First-principles data

We ran DFT-PBEsol on the (100) surface of VMoTaO₆ (P-42₁m, No. 113) (thickness t = 4.8 Å) (remark: doubtful) and found that its surface formation energy is 1.46 J/m^2.